| Formula | Case | Method | Remark | Initial-state O 1s binding-energy shift (relative to its element's mean in the defect-free film) [eV] | Initial-state O 1s binding-energy shift (relative to the same atom without the defect) [eV] |
|---|---|---|---|---|---|
| InGaZnO4 (amorphous, low density, 4.75 g/cm³) | O atom (bonded to 1 In and 2 Zn; 3.03 Å from the defect) at an O vacancy holding one H (charge +1; as H on metal; the missing O was bonded to 2 In and 1 Zn; nearest metals In at 2.1 Å, Zn at 2.5 Å, In at 2.6 Å, Zn at 2.9 Å and Zn at 3.7 Å) | r²SCAN | not checked against measurements; a learned potential made the glass; without the cell's charged background, about 0.2 eV higher per unit of positive charge; with the core hole its sign may differ | -0.11 | 0.33 |